* monoclinic Ge1 K1 Mg3 P4 Rb1 (space group P2), uniaxially strained by -2.4% along [001]: r2SCAN meta-GGA lowest ω_opt(Γ) (< 0 if imaginary) 57.80 cm-1
* orthorhombic S3 Se1 Sn1 Sr2 (space group Ama2): r2SCAN meta-GGA lowest ω_opt(Γ) (< 0 if imaginary) 26.03 cm-1
* monoclinic Cu2 Ni1 O4 Si1 (space group P2/m), uniaxially strained by +1.6% along [001]: r2SCAN meta-GGA lowest ω_opt(Γ) (< 0 if imaginary) 90.12 cm-1
* rhombohedral Al1 Ga2 N5 Sc2 (space group R3m), pressurized to 12 GPa: DFT (PBEsol) lowest ω_opt(Γ) (< 0 if imaginary) 114.7 cm-1, average electronic part of the relative permittivity 8.931, long-wavelength refractive index n∞ averaged over polarisation directions 2.989
* fluorite-type barium bromide: HSE06 hybrid DFT lowest ω_opt(Γ) (< 0 if imaginary) 90.14 cm-1
* Ag2SnSe3 (space group Imm2): r2SCAN meta-GGA lowest ω_opt(Γ) (< 0 if imaginary) 16.08 cm-1
* monoclinic Cd1 Cu2 Pb1 S2 Se2 (space group C2), +2.4% [010]/[100] shear strain: DFT (PBEsol) lowest ω_opt(Γ) (< 0 if imaginary) 52.23 cm-1
* tetragonal Ca1 Ni1 Rh1 Si2 (space group I4̄m2), uniaxially strained by -1.2% along [110]: r2SCAN meta-GGA lowest ω_opt(Γ) (< 0 if imaginary) 174.9 cm-1
* rhombohedral Ba3 Lu4 O9 (space group R32): r2SCAN meta-GGA lowest ω_opt(Γ) (< 0 if imaginary) 24.35 cm-1, average electronic part of the relative permittivity 4.023, long-wavelength refractive index n∞ averaged over polarisation directions 2.006, birefringence n∥ − n⊥ relative to the optic axis 0.043
* ZrIn3 (space group I4/mmm), +1.2% biaxial strain in the (001) plane: r2SCAN meta-GGA lowest ω_opt(Γ) (< 0 if imaginary) 75.86 cm-1
* WNbS2Se2 (space group P-6m2): rVV10 lowest ω_opt(Γ) (< 0 if imaginary) 21.07 cm-1
* cubic Cu3 Li1 (space group Pm3̄m), +1.2% [110]/[001] shear strain: HSE06 hybrid DFT lowest ω_opt(Γ) (< 0 if imaginary) 158.0 cm-1